Computed values

rev-vdW-DF2 gives the reaction MoCp(CO)2* → Mo(CO)2* + (Cp)* on Mo(110) precovered with 11.4 O per nm² (in-plane cell area 1.75 nm²) (remark: the layer has a lower arrangement that the search missed; the barrier may be far too high, as the path may not begin at the reactant's lowest pose) a Mo-C distance in the transition state (breaking bond) of 2.46 Å, a magnitude of the transition state's imaginary frequency (rigid slab) of 49 cm-1, a net Bader charge on the adsorbate in the transition state of 0.10 e and a zero-point correction to the forward barrier of -0.08 eV.